Computed values

[GGA-PBEsol] rock-salt GeSe (space group Fm-3m): ΔH_f = -0.24 eV per atom [observed: GeSe (Pnma): formation enthalpy = -50.3 kJ/mol (298.15 K, fluorine combustion calorimetry)]
[DFT-LDA] Sr2CP2Cl2 (space group C2/m), -1% biaxial strain in the (001) plane: directionally averaged hole effective mass (harmonic mean) = 0.709 mₑ, strain energy = 0.525 meV per atom, avg. in-plane stress (+ = tension) = -0.344 GPa